Simulation summary

a-SiO2 (4.1 OH/nm²), reaction O-H* + SiH3(NiPr2) → O-SiH3* + HNiPr2 (SiH3(NiPr2) = (diisopropylamino)silane), slab cell with a surface area of 1.45 nm² by ωB97M-V//r2SCAN+rVV10 (remark: r2SCAN+rVV10 missed its lab check on barriers; one patch of a glass that a learned potential made; the reference surface relaxed to a lower form; the slab has a lower form) => activation barrier (from the adsorbed state) 0.20 eV, transition-state energy (relative to the separated reactants) -0.89 eV
adsorbate-free Ge(001)-(2×1), reaction GeH4(g) → GeH3* + H* (dissociative adsorption; GeH3 goes to the Ge atom and H to the Si atom) at the two atoms of one dimer (bare Ge and bare Si), lateral cell area of 2.56 nm² by r2SCAN+rVV10 (remark: this method missed its lab check on barriers) => activation barrier (from the adsorbed state) 0.45 eV, transition-state energy (relative to the separated reactants) 0.00 eV, reverse barrier 1.97 eV, overall barrier (largest rise from any state to a later one) 0.45 eV
(0001) surface of β-Si3N4 with 6.0 NH2 nm⁻² and 6.0 NH nm⁻², etch step (*N)SiF3 + NH3(g) → *NH + SiF3(NH2)(g) (NH3 breaking the last Si-N back bond; once the site has reacted with 2 HF), A = 1.50 nm² per surface cell by r2SCAN+rVV10 (remark: this method missed its lab check on barriers; a higher saddle may lie on the way; the saddle covers only a later part of the step) => activation barrier (from the adsorbed state) 0.98 eV, transition-state energy (relative to the separated reactants) 0.39 eV
slab of Si(110) whose top-layer atoms are each capped with one H, etch step (*Si)(*SiH)2SiH + HCl(g) → (*SiH)2SiHCl + *SiH (HCl breaking the Si-Si back bond), 1.25 nm² slab model by rev-vdW-DF2//r2SCAN+rVV10 (remark: r2SCAN+rVV10 missed its lab check on barriers) => activation barrier (from the adsorbed state) 2.03 eV, transition-state energy (relative to the separated reactants) 1.89 eV, reverse barrier 2.28 eV, overall barrier (largest rise from any state to a later one) 2.03 eV
slab of Ge(110) whose top-layer atoms are each capped with one H, etch step (*Ge)(*GeH)2GeH + H2O(g) → (*Ge)(*GeH)GeH(OH) + *GeH2 (H2O breaking the Ge-Ge chain bond), 1.36 nm² slab model by rev-vdW-DF2//r2SCAN+rVV10 (remark: r2SCAN+rVV10 missed its lab check on barriers) => activation barrier (from the adsorbed state) 1.76 eV, transition-state energy (relative to the separated reactants) 1.63 eV, reverse barrier 0.66 eV, overall barrier (largest rise from any state to a later one) 1.76 eV
amorphous TiO2 with 4.1 OH per nm², carrying the product of O-H* + MoCl5 → O-MoCl4* + HCl, reaction MoCl4* + H2 → MoHCl3* + HCl, 1.46 nm² cell by optB88-vdW//r2SCAN+rVV10 (remark: not checked against measurements; one patch of a glass that a learned potential made) => activation barrier (from the adsorbed state) 1.27 eV, transition-state energy (relative to the separated reactants) 1.15 eV, reaction energy (from the separated reactants to the adsorbed products) 1.05 eV, reaction energy (from the separated reactants to the separated products) 1.63 eV, reaction energy (from the separated reactants to the separated products, with the surface annealed) 1.11 eV, desorption energy of the gaseous product 0.58 eV
clean Cu(111) surface, reaction aniline → NHPh* + H* (by N-H scission), slab cell with a surface area of 0.88 nm² by r2SCAN+rVV10 (remark: this method missed its lab check on barriers) => activation barrier (from the adsorbed state) 1.25 eV, transition-state energy (relative to the separated reactants) 0.07 eV
tungsten (110) surface with an ordered (2×1) oxygen adlayer in three-fold hollows at half-monolayer coverage, reaction aniline → C6H6N* + H* (by C-H scission, with the H going to the surface's O), slab cell with a surface area of 1.13 nm² by RPBE//r2SCAN+rVV10 (remark: r2SCAN+rVV10 missed its lab check on barriers) => activation barrier (from the adsorbed state) 1.46 eV, transition-state energy (relative to the separated reactants) 1.52 eV